Q: What does PBEsol give for intermetallic TaMoW3 in I4mm?
A: The resistivity at 300 K is 4 μΩ cm.

Q: What does r2SCAN give for 211 MAX phase Ti2AlC?
A: The resistivity at 300 K is 11 μΩ cm.
When it is measured, the resistivity is 22.6 μΩ cm (298 K, electrical conductivity).

Task: estimate the PBEsol result for LaGe2Al2 in I4/mmm.
Answer: resistivity at 300 K 26 μΩ cm

Q: What does PBEsol give for TaZr2TiN4 (tantalum zirconium titanium nitride) in Pmm2?
A: The resistivity at 300 K is 20 μΩ cm.

Q: What does r2SCAN give for intermetallic TaW2 in Fd-3m (at the lattice parameters of TaV2)?
A: The resistivity at 300 K is 56 μΩ cm.

Task: estimate the PBEsol result for SrZnSi in P63/mmc (on the lattice of BaZnSi).
Answer: resistivity at 300 K 72 μΩ cm

Q: What does PBEsol give for intermetallic TiPd2Zn in I4/mmm (remark: doubtful)?
A: The resistivity at 300 K is 44 μΩ cm.

Q: What does PBEsol give for ZnIn2 in I4/mcm (on the lattice of AgIn2)?
A: The resistivity at 300 K is 10 μΩ cm.

Q: What does r2SCAN give for HfV3Ga2N2 (hafnium vanadium gallium nitride) in P3m1?
A: The resistivity at 300 K is 65 μΩ cm.

Q: What does PBEsol give for intermetallic Hf2V3Cu in R-3m (remark: doubtful)?
A: The resistivity at 300 K is 84 μΩ cm.

Task: estimate the r2SCAN result for intermetallic AgCuAl2 in I-4m2.
Answer: resistivity at 300 K 9 μΩ cm

Q: What does PBEsol give for intermetallic CuNiIn3 in P3m1 (at the lattice parameters of PdNiIn3)?
A: The resistivity at 300 K is 9 μΩ cm.

Task: estimate the r2SCAN result for SrZnInSi2 (strontium zinc indium silicide) in Imm2.
Answer: resistivity at 300 K 32 μΩ cm

Q: What does r2SCAN give for intermetallic Ti4CuZn in P4/mmm?
A: The resistivity at 300 K is 57 μΩ cm.

Task: estimate the PBEsol result for intermetallic Ta2W3Ni in R-3m (remark: doubtful).
Answer: resistivity at 300 K 73 μΩ cm

Q: What does PBEsol give for NiAs-type titanium monoarsenide (pressurized to 4 GPa)?
A: The resistivity at 300 K is 36 μΩ cm.